Calculations on the gas-phase dissociation AsMe2(OSiMe3) → AsMe(OSiMe3) + CH3 with B2GP-PLYP-D3(BJ)//ωB97X-D3(BJ) (remark: not checked against measurements) yield a bond dissociation energy at 0 K of 2.65 eV.

Calculations on the gas-phase dissociation LaCl2(OEt) → LaCl2 + OEt with r²SCAN-D4//ωB97X-D3(BJ) (remark: not checked against measurements; a structure keeps a stray imaginary mode) yield a bond dissociation energy at 0 K of 4.72 eV.

Calculations on the gas-phase dissociation As(SMe)3 → As(SMe)2 + SMe with r²SCAN-D4//ωB97X-D3(BJ) (remark: not checked against measurements) yield a bond dissociation energy at 0 K of 2.34 eV.

Calculations on the gas-phase dissociation Ni(dmae)2 → Ni(dmae) + dmae (dmae: 2-dimethylaminoethoxo) with PBE0-D3(BJ)//ωB97X-D3(BJ) (remark: not checked against measurements; the double hybrid and the other functionals disagree) yield a bond dissociation energy at 0 K of 4.19 eV.

With B2GP-PLYP-D3(BJ)//ωB97X-D3(BJ), we obtain for the gas-phase dissociation MnCp(CO)(N2) → MnCp(CO) + N2 (remark: not checked against measurements; a ground state's spin is unsure; spin-contaminated) a bond dissociation energy at 0 K of 0.45 eV.

With B2GP-PLYP-D3(BJ)//ωB97X-D3(BJ), we obtain for the gas-phase dissociation B(NH2)(NHtBu)2 → B(NH2)(NHtBu) + NHtBu (remark: not checked against measurements) a bond dissociation energy at 0 K of 4.90 eV.

Calculations on the gas-phase dissociation MgCp(SiH3) → Mg(SiH3) + Cp with CCSD(T)//ωB97X-D3(BJ) (remark: not checked against measurements) yield a bond dissociation energy at 0 K of 3.75 eV.

Calculations on the gas-phase dissociation Ge(NHMe)(NEtMe) → Ge(NEtMe) + NHMe with CCSD(T)//ωB97X-D3(BJ) (remark: not checked against measurements) yield a bond dissociation energy at 0 K of 3.33 eV.

With ωB97M-V//ωB97X-D3(BJ), we obtain for the gas-phase dissociation MnCp(CO)(SMe2) → MnCp(SMe2) + CO (remark: not checked against measurements) a bond dissociation energy at 0 K of 1.00 eV.

Calculations on the gas-phase dissociation TeCl(NiPr2) → Te(NiPr2) + Cl with ωB97M-V//ωB97X-D3(BJ) (remark: not checked against measurements) yield a bond dissociation energy at 0 K of 2.74 eV.

Calculations on the gas-phase dissociation Ru(CO)2(tBu-dad) → Ru(CO)2 + tBu-dad (tBu-dad: 1,4-di-tert-butyl-1,4-diazabutadiene) with r²SCAN-D4//ωB97X-D3(BJ) (remark: not checked against measurements; a ground state's spin is unsure) yield a bond dissociation energy at 0 K of 3.04 eV.

Calculations on the gas-phase dissociation AsH(NEt2)2 → AsH(NEt2) + NEt2 with ωB97M-V//ωB97X-D3(BJ) (remark: not checked against measurements) yield a bond dissociation energy at 0 K of 2.21 eV.

Calculations on the gas-phase dissociation HfCl2(OMe)2 → HfCl(OMe)2 + Cl with CCSD(T)//ωB97X-D3(BJ) (remark: not checked against measurements) yield a bond dissociation energy at 0 K of 5.32 eV.

With CCSD(T)//ωB97X-D3(BJ), we obtain for the gas-phase dissociation TiCp(NMe2) → Ti(NMe2) + Cp (remark: not checked against measurements; a ground state's spin is unsure) a bond dissociation energy at 0 K of 4.62 eV.

With PBE0-D3(BJ)//ωB97X-D3(BJ), we obtain for the gas-phase dissociation NiH(dmamp) → Ni(dmamp) + H (dmamp: 1-dimethylamino-2-methyl-2-propoxo) (remark: not checked against measurements) a bond dissociation energy at 0 K of 2.80 eV.

With PBE0-D3(BJ)//ωB97X-D3(BJ), we obtain for the gas-phase dissociation YCp2Br → YCp2 + Br (remark: not checked against measurements) a bond dissociation energy at 0 K of 4.87 eV.

Calculations on the gas-phase dissociation AlCl3(NMe3) → AlCl2(NMe3) + Cl with CCSD(T)//ωB97X-D3(BJ) (remark: not checked against measurements) yield a bond dissociation energy at 0 K of 5.41 eV.

Calculations on the gas-phase reaction TiCl3[MeC(NMe)2] → TiCl3 + MeC(NMe)2 (Me-amd: N,N'-dimethylacetamidinato) with r²SCAN-D4//ωB97X-D3(BJ) (remark: not checked against measurements) yield a bond dissociation energy at 0 K of 3.63 eV.

With CCSD(T)//ωB97X-D3(BJ), we obtain for the gas-phase dissociation Pt(MeCp) → Pt + MeCp (remark: not checked against measurements; a ground state's spin is unsure) a bond dissociation energy at 0 K of 2.70 eV.

Calculations on the gas-phase dissociation RhCp(vtms)(CO) → RhCp(CO) + SiMe3(vinyl) (vtms: vinyltrimethylsilane) with B2GP-PLYP-D3(BJ)//ωB97X-D3(BJ) (remark: not checked against measurements; a ground state's spin is unsure) yield a bond dissociation energy at 0 K of 2.32 eV.

Calculations on the gas-phase dissociation Co(NH2)(iPr-amd) → Co(iPr-amd) + NH2 (iPr-amd: N,N'-diisopropylacetamidinato) with r²SCAN-D4//ωB97X-D3(BJ) (remark: not checked against measurements) yield a bond dissociation energy at 0 K of 3.62 eV.

With ωB97M-V//ωB97X-D3(BJ), we obtain for the gas-phase dissociation ScCl3(py) → ScCl3 + pyridine (py: pyridine) (remark: not checked against measurements) a bond dissociation energy at 0 K of 1.72 eV.

Calculations on the gas-phase dissociation WF4(NH2) → WF4 + NH2 with CCSD(T)//ωB97X-D3(BJ) (remark: not checked against measurements) yield a bond dissociation energy at 0 K of 3.54 eV.

Calculations on the gas-phase dissociation Cr(C2Me2)(CO)4 → Cr(C2Me2)(CO)3 + CO (C2Me2: 2-butyne) with r²SCAN-D4//ωB97X-D3(BJ) (remark: not checked against measurements; a ground state's spin is unsure) yield a bond dissociation energy at 0 K of 1.99 eV.

Calculations on the gas-phase dissociation WOCl4(thf) → WOCl4 + THF (thf: tetrahydrofuran) with B2GP-PLYP-D3(BJ)//ωB97X-D3(BJ) (remark: not checked against measurements) yield a bond dissociation energy at 0 K of 1.02 eV.

With ωB97M-V//ωB97X-D3(BJ), we obtain for the gas-phase dissociation Te(NEtMe)2 → Te(NEtMe) + NEtMe (remark: not checked against measurements) a bond dissociation energy at 0 K of 1.70 eV.

Calculations on the gas-phase dissociation Fe(CO)3(py) → Fe(CO)2(py) + CO (py: pyridine) with PBE0-D3(BJ)//ωB97X-D3(BJ) (remark: not checked against measurements) yield a bond dissociation energy at 0 K of 1.51 eV.

With ωB97M-V//ωB97X-D3(BJ), we obtain for the gas-phase dissociation Cr(CO)5(SMe2) → Cr(CO)4(SMe2) + CO (remark: not checked against measurements) a bond dissociation energy at 0 K of 1.46 eV.

With CCSD(T)//ωB97X-D3(BJ), we obtain for the gas-phase dissociation RhCp(NH3) → Rh(NH3) + Cp (remark: not checked against measurements; spin-contaminated) a bond dissociation energy at 0 K of 3.64 eV.

With ωB97M-V//ωB97X-D3(BJ), we obtain for the dissociation of gaseous Cr(C6H6)(CO)3 into Cr(CO)3 and C6H6 (remark: not checked against measurements; the double hybrid and the other functionals disagree; a ground state's spin is unsure) a bond dissociation energy at 0 K of 2.68 eV.

Calculations on the gas-phase dissociation SeMe(NHtBu) → SeMe + NHtBu with r²SCAN-D4//ωB97X-D3(BJ) (remark: not checked against measurements) yield a bond dissociation energy at 0 K of 2.11 eV.

Calculations on gas-phase WCl4(NH2) fragmenting into WCl3(NH2) and atomic chlorine with CCSD(T)//ωB97X-D3(BJ) (remark: not checked against measurements) yield a bond dissociation energy at 0 K of 3.34 eV.